InGaZnO₄ in a low-density amorphous state at 5.24 g/cm³, O atom (bonded to 2 In and 1 Ga; 2.93 Å from the defect) at an O vacancy (charge 0; the missing O was bonded to 2 Ga and 1 Zn; nearest metals Zn at 1.4 Å, Ga at 1.7 Å, Ga at 2.8 Å, Ga at 3.6 Å and In at 3.7 Å)
functional: r²SCAN
remark: not checked against measurements; a learned potential made the glass; with the core hole its sign may differ
initial-state ΔBE(O 1s) vs. the O mean in the defect-free film: -0.17 eV
initial-state O 1s core-level shift (CLS) from the same atom's binding energy in the pristine structure: 0.00 eV

Si(001)/SiO₂/Hf₀.₅Zr₀.₅O₂ stack, model's only O atom bonded to two Si and one Hf in the amorphous SiO2 on the channel's lower face in a stack
functional: PBEsol on HSE06 geometries
remark: atoms' shifts narrowly missed their lab check; one small model of the interface; includes this model's interface dipole
initial-state O 1s binding-energy shift (relative to the mean line inside the amorphous SiO2 on the channel's upper face): 0.72 eV

amorphous In-Zn oxide (In:Zn = 5:1), O atom (of a hydroxyl; neighbours Zn at 2.01 Å (which has 4 O), In at 2.12 Å (5 O); H at 0.971 Å; 0.97 Å from the defect) at interstitial H (charge -1; as a hydroxyl; nearest metals Zn at 2.4 Å, Zn at 2.5 Å, In at 2.7 Å, In at 2.7 Å and In at 3.5 Å)
functional: r²SCAN
remark: not checked against measurements; a learned potential made the glass; it may ionize in a larger cell; metals trap two of the electrons, and in HSE06 such forms are almost never as stable as charge +1; includes a lasting rearrangement of the glass; without the cell's charged background, about 0.2 eV higher per unit of positive charge; with the core hole its sign may differ
initial-state ΔBE(O 1s) vs. the O mean in the defect-free film: 0.53 eV
initial-state O 1s core-level shift (CLS) from the same atom's binding energy in the pristine structure: 0.93 eV

In-Ga-Zn oxide (amorphous, 2:1:1 metal atomic ratio), O atom (bonded to 2 In and 2 Zn; 3.81 Å from the defect) at interstitial H (charge +1; as a hydroxyl; nearest metals Zn at 2.5 Å, In at 2.6 Å, In at 2.7 Å, In at 2.9 Å and In at 3.2 Å)
functional: r²SCAN
remark: not checked against measurements; a learned potential made the glass; without the cell's charged background, about 0.2 eV higher per unit of positive charge; with the core hole its sign may differ
initial-state ΔBE(O 1s) vs. the O mean in the defect-free film: 0.10 eV
initial-state O 1s core-level shift (CLS) from the same atom's binding energy in the pristine structure: 0.10 eV

amorphous In-Ga oxide (In:Ga = 1:1), O atom (bonded to 2 In and 1 Ga; 3.17 Å from the defect) at interstitial H (charge +1; as a hydroxyl; nearest metals In at 2.6 Å, Ga at 2.8 Å, In at 2.8 Å, Ga at 3.0 Å and Ga at 3.0 Å)
functional: r²SCAN
remark: not checked against measurements; a learned potential made the glass; without the cell's charged background, about 0.2 eV higher per unit of positive charge; with the core hole its sign may differ
initial-state ΔBE(O 1s) vs. the O mean in the defect-free film: -0.15 eV
initial-state O 1s core-level shift (CLS) from the same atom's binding energy in the pristine structure: 0.02 eV

In-Ga-Zn oxide (amorphous, 5:1:6 metal atomic ratio), O atom (bonded to 2 In and 2 Zn; 3.09 Å from the defect) at an O vacancy (charge 0; the missing O was bonded to 2 In and 2 Zn; nearest metals Zn at 2.1 Å, In at 2.3 Å, Zn at 2.3 Å, In at 2.5 Å and Zn at 2.9 Å)
functional: r²SCAN
remark: not checked against measurements; a learned potential made the glass; it may ionize in a larger cell; with the core hole its sign may differ
initial-state ΔBE(O 1s) vs. the O mean in the defect-free film: 0.32 eV
initial-state O 1s core-level shift (CLS) from the same atom's binding energy in the pristine structure: 0.25 eV

amorphous Ga₂O₃, O atom (bonded to 3 Ga; 2.90 Å from the defect) at an O vacancy (charge 0; the missing O was bonded to 3 Ga; nearest metals Ga at 1.6 Å, Ga at 1.6 Å, Ga at 1.9 Å, Ga at 3.4 Å and Ga at 3.5 Å)
functional: r²SCAN
remark: not checked against measurements; a learned potential made the glass; with the core hole its sign may differ
initial-state ΔBE(O 1s) vs. the O mean in the defect-free film: 0.68 eV
initial-state O 1s core-level shift (CLS) from the same atom's binding energy in the pristine structure: -0.18 eV

In-Ga-Zn oxide (amorphous, 4:1:1 metal atomic ratio), O atom (bonded to 2 In, 1 Ga and 1 Zn; 3.24 Å from the defect) at an O vacancy (charge +2; the missing O was bonded to 3 In and 1 Ga; nearest metals Ga at 2.1 Å, In at 2.5 Å, In at 2.5 Å, In at 2.6 Å and Zn at 2.8 Å)
functional: r²SCAN
remark: not checked against measurements; a learned potential made the glass; without the cell's charged background, about 0.2 eV higher per unit of positive charge; with the core hole its sign may differ
initial-state ΔBE(O 1s) vs. the O mean in the defect-free film: 0.32 eV
initial-state O 1s core-level shift (CLS) from the same atom's binding energy in the pristine structure: -0.05 eV

In-Ga-Zn oxide (amorphous, 2:2:1 metal atomic ratio), O atom (bonded to 2 In and 1 Ga; 3.36 Å from the defect) at interstitial H (charge +1; as a hydroxyl; nearest metals Ga at 2.2 Å, Ga at 2.5 Å, Ga at 2.7 Å, In at 2.8 Å and Ga at 3.3 Å)
functional: r²SCAN
remark: not checked against measurements; a learned potential made the glass; without the cell's charged background, about 0.2 eV higher per unit of positive charge; with the core hole its sign may differ
initial-state ΔBE(O 1s) vs. the O mean in the defect-free film: -0.50 eV
initial-state O 1s core-level shift (CLS) from the same atom's binding energy in the pristine structure: 0.02 eV

a-InGaO (In:Ga = 3:1), O atom (bonded to 4 In; 3.46 Å from the defect) at interstitial H (charge -1; as a hydroxyl; nearest metals Ga at 2.5 Å, Ga at 2.5 Å, In at 2.5 Å, In at 2.6 Å and In at 2.7 Å)
functional: r²SCAN
remark: not checked against measurements; a learned potential made the glass; metals trap two of the electrons, and in HSE06 such forms are almost never as stable as charge +1; without the cell's charged background, about 0.2 eV higher per unit of positive charge; with the core hole its sign may differ
initial-state ΔBE(O 1s) vs. the O mean in the defect-free film: 0.22 eV
initial-state O 1s core-level shift (CLS) from the same atom's binding energy in the pristine structure: 0.10 eV

In-Ga-Zn oxide (amorphous, 1:2:1 metal atomic ratio), O atom (bonded to 1 In and 3 Zn; 3.04 Å from the defect) at an O vacancy holding one H (charge -1; as H on metal; the missing O was bonded to 1 In, 2 Ga and 1 Zn; nearest metals Ga at 1.6 Å, In at 1.8 Å, Ga at 2.1 Å, Zn at 2.6 Å and Zn at 3.6 Å)
functional: r²SCAN
remark: not checked against measurements; a learned potential made the glass; metals trap two of the electrons, and in HSE06 such forms are almost never as stable as charge +1; without the cell's charged background, about 0.2 eV higher per unit of positive charge; with the core hole its sign may differ
initial-state ΔBE(O 1s) vs. the O mean in the defect-free film: -0.40 eV
initial-state O 1s core-level shift (CLS) from the same atom's binding energy in the pristine structure: -0.28 eV

In-Ga-Zn oxide (amorphous, 1:1:2 metal atomic ratio), O atom (bonded to 1 In, 1 Ga and 2 Zn; 3.21 Å from the defect) at an O vacancy holding two H (charge 0; as two H on metals; the missing O was bonded to 1 In, 1 Ga and 2 Zn; nearest metals In at 1.9 Å, Zn at 2.4 Å, Zn at 2.4 Å, Ga at 2.7 Å and Zn at 3.4 Å)
functional: r²SCAN
remark: not checked against measurements; a learned potential made the glass; includes a lasting rearrangement of the glass; with the core hole its sign may differ
initial-state ΔBE(O 1s) vs. the O mean in the defect-free film: 0.07 eV
initial-state O 1s core-level shift (CLS) from the same atom's binding energy in the pristine structure: -0.06 eV

amorphous In-Ga-Zn oxide (In:Ga:Zn = 1:3:6), O atom (bonded to 1 In, 1 Ga and 2 Zn; 3.48 Å from the defect) at an O vacancy holding one H (charge -1; as H on metal; the missing O was bonded to 2 In, 1 Ga and 1 Zn; nearest metals In at 2.0 Å, Zn at 2.0 Å, Ga at 2.5 Å, In at 2.6 Å and Zn at 3.1 Å)
functional: r²SCAN
remark: not checked against measurements; a learned potential made the glass; the structure isn't a minimum in HSE06; metals trap two of the electrons, and in HSE06 such forms are almost never as stable as charge +1; includes a lasting rearrangement of the glass; without the cell's charged background, about 0.2 eV higher per unit of positive charge; with the core hole its sign may differ
initial-state ΔBE(O 1s) vs. the O mean in the defect-free film: -0.06 eV
initial-state O 1s core-level shift (CLS) from the same atom's binding energy in the pristine structure: 0.10 eV

amorphous Ga-Zn oxide (Ga:Zn = 5:1), O atom (bonded to 3 Ga; 3.90 Å from the defect) at an O vacancy (charge +2; the missing O was bonded to 4 Ga; nearest metals Ga at 1.9 Å, Ga at 2.1 Å, Ga at 2.2 Å, Ga at 2.4 Å and Ga at 3.6 Å)
functional: r²SCAN
remark: not checked against measurements; a learned potential made the glass; without the cell's charged background, about 0.2 eV higher per unit of positive charge; with the core hole its sign may differ
initial-state ΔBE(O 1s) vs. the O mean in the defect-free film: 0.83 eV
initial-state O 1s core-level shift (CLS) from the same atom's binding energy in the pristine structure: 0.48 eV

In-Ga-Zn oxide (amorphous, 5:1:3 metal atomic ratio), O atom (neighbours Ga at 1.85 Å (which has 4 O), Zn at 1.97 Å (4 O), In at 2.24 Å (6 O), Zn at 2.47 Å (4 O)), quenched, defect-free, sample ID 2
functional: r²SCAN
remark: not checked against measurements; a learned potential made the glass
initial-state ΔBE(O 1s) vs. the O mean in the defect-free film: 0.41 eV

In-Ga-Zn oxide (amorphous, 1:1:4 metal atomic ratio), O atom (neighbours Zn at 1.89 Å (which has 4 O), Zn at 1.92 Å (4 O), Zn at 1.94 Å (4 O); 2.44 Å from the defect) at interstitial H (charge -1; as H on metal; nearest metals Zn at 1.7 Å, Zn at 1.8 Å, Zn at 2.4 Å, Zn at 2.6 Å and Zn at 2.6 Å)
functional: r²SCAN
remark: not checked against measurements; a learned potential made the glass; usually not the lowest form at this charge; without the cell's charged background, about 0.2 eV higher per unit of positive charge; with the core hole its sign may differ
initial-state ΔBE(O 1s) vs. the O mean in the defect-free film: -0.59 eV
initial-state O 1s core-level shift (CLS) from the same atom's binding energy in the pristine structure: -0.70 eV